Computed values

We ran DFT-r2SCAN on SrLi4N2 (I4_1/amd, No. 141) and found that its density ρ is 2.46 g cm⁻³, its formation energy ΔEcp relative to the most competing phases is -15 meV per atom and its atomisation energy per atom is 3.06 eV atom⁻¹.
We ran DFT-r2SCAN on PtPd11La28 (Cm, No. 8) and found that its density ρ is 7.08 g cm⁻³, its formation energy ΔEcp relative to the most competing phases is 0 meV per atom, its atomisation energy per atom is 4.58 eV atom⁻¹ and its density of states at the Fermi energy is 1.03 per eV per atom.
When ordered Mg0.8Zn0.2O (C2/m, No. 12) is calculated with r2SCAN+rVV10, the density ρ is 4.33 g cm⁻³, the formation energy ΔEcp relative to the most competing phases is 14 meV per atom and the atomisation energy per atom is 5.06 eV atom⁻¹.
When Rb7O3 (P2/m, No. 10) (nonmagnetic calculation) is calculated with r2SCAN+rVV10, the density ρ is 2.55 g cm⁻³, the atomisation energy per atom is 2.40 eV atom⁻¹ and the density of states at the Fermi energy is 0.224 per eV per atom.